First-principles data

formula & symmetry & system & theory & remark & result \\
\hline
monoclinic UB2O6 & C2/c, no. 15 & two-dimensional (2D) nanosheet, 2 ML & EV93 & - & ionization potential (IP) 7.51 eV \\
monoclinic Sb2TaVO8 & Cm, no. 8 & - & PBEsol & - & volume 12.9 Å^3/atom \\
tetragonal LiRaAgAs2 & I-4m2, no. 119 & - & r2SCAN+SOC & - & electronic DOS in a window of about ±0.4 eV centered on the Fermi energy 0.175 states/eV per atom \\
rutile HfO2 & P4_2/mnm, no. 136 & - & PBEsol & - & electron effective mass m* 0.72 m0 \\
monoclinic PtTeCl2 & P2_1/m, no. 11 & - & r2SCAN+rVV10 & - & lattice parameter along the a axis 7.485 Å; b-axis length 3.711 Å; lattice parameter c 7.849 Å \\
Ga4AlP4As & I-4m2 & - & HSE06 & - & calculated electronic band gap 2.11 eV \\
tetragonal Ba4Ti4P7N & I-42m, no. 121 & - & PBEsol & - & electronic DOS in a window of about ±0.4 eV centered on the Fermi energy 0.230 states/eV per atom; energy of mixing ΔE_mix (reference states: BaTiN2 and BaTiP2, both in space group P4/nmm) 38.57 meV atom⁻¹ \\
(001)-oriented orthorhombic Ti2AlO5 surface & Cmcm, no. 63 & 14.5 Å thick layer & BLYP+U & doubtful: it includes the strain energy of another functional's geometry & surface energy 1.31 J m-2 \\